Computed values

r2SCAN+D3(BJ) run on scheelite-type ScVO4 (I41/a), neutral V vacancy, 24-atom cell finished: net spin moment of the cell = 5 μB, largest spin moment on one atom = 0.993 μB
LDA run on Sb2Se3 (P21/m, no. 11), (010) face, 4.0 Å film finished: electron affinity = 4.00 eV [experiment: Sb2Se3 (Pnma): electron affinity = 4.15 eV]
r²SCAN run on double perovskite Ba2LuSbO6, neutral Sb antisite on the Lu site, 40 atoms/cell finished: calculated widest gap near the Fermi level = 2.636 eV, calculated gap between filled and empty levels = 2.636 eV
GGA-PBEsol run on Sr2HgPd4Sb3 (P-4m2) finished: density of states within about 0.4 eV of the Fermi level = 0.456 states/eV per atom
GGA-PBEsol run on Mg6GaSn (P4/mmm, no. 123) finished: density of states within about 0.4 eV of the Fermi level = 0.370 states/eV per atom
r²SCAN run on Nb2MoCo (P4/mmm, no. 123), (110) face, 8.9 Å film finished: calculated band gap = 0.00 eV
LDA run on HgSnBi2 (Fm-3m, no. 225), (110) face, 13.5 Å film (remark: doubtful) finished: density of states within about 0.2 eV of the Fermi level = 0.450 states/eV per atom
DD-PBE0 run on Li2YO6I (R-3), Te substituting for I, 1 in 4 (remark: doubtful: the run may have ended in a false, metastable or unconverged electronic or spin state) finished: calculated widest gap near the Fermi level = 4.664 eV, calculated gap between filled and empty levels = 0.000 eV